Calculated properties

[transition-state theory with Eckart tunneling on r²SCAN-D4//ωB97X-D3(BJ)] gas-phase addition WO2Cl2 + SiH3N(CH3)2 → WO(N(CH3)2)(SiH3O)Cl2 (remark: not checked against measurements; overstated, as the saddle lies below the reactants; may be far slower at low pressure): log10 of the high-pressure-limit rate constant (cm³ molecule⁻¹ s⁻¹) at 100 °C = -14.8, log10 of the high-pressure-limit rate constant (cm³ molecule⁻¹ s⁻¹) at 200 °C = -15.1, log10 of the high-pressure-limit rate constant (cm³ molecule⁻¹ s⁻¹) at 300 °C = -15.4, log10 of the high-pressure-limit rate constant (cm³ molecule⁻¹ s⁻¹) at 400 °C = -15.5
[rev-vdW-DF2] reaction 9 Cu(acac)2(g) + 22 Al(CH3)3(g) → Cu9Al4(s) + 18 Al(acac)(CH3)2(g) + 30 CH3(g), acac: acetylacetonate (remark: this method missed its lab check, putting depositions too far uphill): ZPE-uncorrected reaction energy (electronic energies only) = 4.21 eV, ΔrG at 200 °C, pi = 1 bar for every gas = -7.02 eV, ΔrG at 300 °C, pi = 1 bar for every gas = -8.93 eV, ΔrG at 400 °C, pi = 1 bar for every gas = -10.83 eV
[RPBE on rescaled r²SCAN geometries] Mo [Im-3m], free-standing 0.42 nm diameter [110] nanowire, 4 atoms per repeat: density of states at the Fermi level = 0.963 states/(eV atom)
[LAK on r²SCAN geometries] amorphous In-Ga-Zn oxide (In:Ga:Zn = 3:1:1), O atom (bonded to 1 In and 2 Ga; 2.83 Å from the defect) at an O vacancy holding one H (charge -1; as H on metal; the missing O was bonded to 3 In and 1 Zn; nearest metals In at 2.0 Å, Zn at 2.2 Å, In at 2.3 Å, In at 2.3 Å and Ga at 3.0 Å) (remark: such values missed their lab check; a learned potential made the glass; it may ionize in a larger cell; metals trap two of the electrons, and in HSE06 such forms are almost never as stable as charge +1; includes a lasting rearrangement of the glass): electric quadrupole coupling constant C_Q of the O-17 nucleus = 4.23 MHz
[r²SCAN+rVV10] α-cristobalite SiO2 (101) with silanol number αOH = 4.9 nm⁻² (single silanols), C atom (in C5H14OSbSeSi; bonded to 2 H, O and C) of the adsorbed product of the step O-Sb(OEt)2* + Se(SiMe3)2 → O-Sb(OEt)(Se(SiMe3))* + SiMe3(OEt) (earlier: Sb(OEt)3 binds at O-H and loses OEt as EtOH), areal coverage of 0.61 per square nanometer (remark: the product may have lower forms): d(C–H) = 1.10 Å, d(C–O) = 1.44 Å, length of the C–C bond = 1.51 Å, vertical distance above the highest heavy atom of the adsorbate-free surface = 2.1 Å
[LAK ΔSCF on r²SCAN geometries] amorphous Ga-Zn oxide (Ga:Zn = 1:1), O atom (neighbours Ga at 1.86 Å (which has 4 O), Ga at 1.88 Å (4 O), Zn at 2.04 Å (4 O); 3.5 Å from the defect) at an O vacancy (charge 0; the missing O was bonded to 2 Ga and 1 Zn; nearest metals Ga at 1.2 Å, Ga at 1.7 Å, Zn at 2.7 Å, Ga at 3.1 Å and Zn at 3.3 Å) (remark: not checked against measurements; a learned potential made the glass): O 1s core-level shift (CLS) from the mean O binding energy in the pristine film = 0.28 eV
[r2SCAN] AlN [P63mc], Al-site Ca at a c-type TSD, Burgers vector b = [0001], ξ ∥ [0001], most stable core structure found, defect spacing of 10.0 Å along the dislocation line: nearest-neighbor distance of Ca in bulk, q = -1 = 2.20 Å, Löwdin charge of Ca in the bulk, charge state -1 = 1.84 e
[harmonic transition-state theory on r²SCAN+rVV10//rev-vdW-DF2] reaction Ru(cymene)(chd)* → Ru(cyclo[C(CH(CH2)(CH3))CHCHC(CH3)CHCH])(chd)* + H* on Ru(10-15) precovered with 11.8 H per nm², 1.69 nm² cell, chd: 1,3-cyclohexadiene, cymene: p-cymene (remark: the same calculation in rev-vdW-DF2 missed its lab check on clean surfaces' barriers; the barrier may be far too high, as the path may not begin at the reactant's lowest pose; may be too fast, as any rise to the separated fragments isn't counted): decadic logarithm of the reactive sticking coefficient at 300 °C in the absence of blocking by the layer = 0.0
[HSE06 on r²SCAN geometries] Ga2O3 with an amorphous structure, O atom (bonded to 3 Ga; 3.86 Å from the defect) at interstitial H (charge +1; as a hydroxyl; nearest metals Ga at 2.4 Å, Ga at 2.5 Å, Ga at 2.5 Å, Ga at 2.6 Å and Ga at 3.0 Å) (remark: such values missed their lab check; a learned potential made the glass; the sign means little, as η is near 1): electric quadrupole coupling constant C_Q of the O-17 nucleus = -5.09 MHz
[G0W0@ωB97X-D3(BJ)//ωB97X-D3(BJ)] gaseous SiCl3(OAc), name: (acetato)trichlorosilane (remark: not checked against measurements): BE of occupied level 17 (levels counted from the highest, degeneracies grouped) = 20.8 eV, BE of occupied level 18 (levels counted from the highest, degeneracies grouped) = 24.9 eV, BE of occupied level 19 (levels counted from the highest, degeneracies grouped) = 25.7 eV, BE of occupied level 20 (levels counted from the highest, degeneracies grouped) = 26.7 eV, BE of occupied level 21 (levels counted from the highest, degeneracies grouped) = 31.9 eV, BE of occupied level 22 (levels counted from the highest, degeneracies grouped) = 34.3 eV
[r²SCAN molecular dynamics] initially bare W(110), then modified (added F: 4.7 per nm²), recoil ejection of W from the surface, kick along the outward normal to the W atom, which has 10 W-W and 1 W-F bonds to the surface and lies 1.59 Å below the highest atom, 0.85 nm² cell at 0 K, one trajectory after a recoil of 11.67 eV: W kinetic energy perpendicular to the surface at 15.73 fs = 10.28 eV, W kinetic energy perpendicular to the surface at 33.07 fs = 7.93 eV, W kinetic energy perpendicular to the surface at 49.13 fs = 6.50 eV, W kinetic energy perpendicular to the surface at 72.01 fs = 4.77 eV, W kinetic energy perpendicular to the surface at 94.9 fs = 3.40 eV, W kinetic energy perpendicular to the surface at 124.32 fs = 2.31 eV
[r²SCAN ΔSCF on r²SCAN+rVV10 geometries] chlorinated α-Al2O3(0001), with 5.1 terminal Cl and 5.1 bridging OH per nm², Ti atom (in C9H21O3Ti; bonded to 3 O, and to 3 O of the surface) of the adsorbed product of the step O-H* + Ti(OiPr)4 → O-Ti(OiPr)3* + iPrOH, coverage 0.73 per nm² (remark: its lab check passed, but had no case like this; its calibration, in a metal, may not carry over; the product may have lower forms; less sure, as electrons probably drifted into a level that the hole pulls down; less sure for a transition metal in a compound): Ti 2p3/2 core-level binding energy (CLBE, from the surface's pre-adsorption vacuum level, aligned to one measured peak) = 464.78 eV